compound & system & method & remark & result \\
\hline
free-standing (100) slab of polar orthorhombic (Pca21) ZrO2 with 4 cation layers & top and bottom surfaces each losing 2 O per 26 Å² cell and gaining 2 F per O lost, polar direction c & r2SCAN on r2SCAN+rVV10 geometries & not checked against measurements & surface energy per unit area (mean of both faces, relative to the crystal and free HF and H2O at 0 K) -1.24 J/m²; ΔE vs. bulk m-phase (P21/c) and free HF and H2O at 0 K -446.9 meV per cation; energy of the parent bulk crystal relative to the bulk monoclinic (P21/c) phase 50.0 meV per cation; ΔE_rxn per O exchanged for 2 F (clean-slab reference, HF consumed, H2O formed, negative if favored) -2.509 eV; size of the vacuum-level shift from one face to the other 0.00 eV \\
the reaction Co(iPr-amd)2* + H* → Co(iPr-amd)* + HiPr-amd* on Co/Si-terminated CoSi(100) & HiPr-amd: N,N'-diisopropylacetamidine, iPr-amd: N,N'-diisopropylacetamidinate & RPBE//rev-vdW-DF2 & close to its periodic image, so may depend on the cell's size; the barrier may be far too high, as the path may not begin at the reactant's lowest pose & ETS − EIS, with the reactants adsorbed separately as the initial state 1.06 eV \\